DFT results

compound; system; functional; remark; avg. bond length (stretching bonds) [Å]
adsorbate-free Si(001)-(2x1); "band of the Ge-Si stretch of SiH bonded to two Cl and Ge (mixed with the skeletal bend at SiH bonded to two Cl and Ge; one mode per cell) at the reacting site after the step SiH2Cl2(g) → SiHCl2* + H* (at the two atoms of one dimer (bare Ge and bare Ge)), 2.4 nm² supercell"; rev-vdW-DF2; the product may have lower forms; 2.372
amorphous SiO2 surface model (OH coverage = 4.1 nm⁻²); "band of the Hf-N stretch of N bonded to two C and Hf (mixed with the rock of CH3 bonded to N; the higher in wavenumber of 2 such; one mode per cell) at the reacting site before the step O-H* + O-Hf(C5H5)(NMe2)2* → (O)2Hf(C5H5)(NMe2)* + HNMe2 (earlier: HfCp(NMe2)3 binds at O-H and loses NMe2 as HNMe2), 1.5 nm² supercell"; rev-vdW-DF2; one small patch, and a learned potential made the glass; 2.015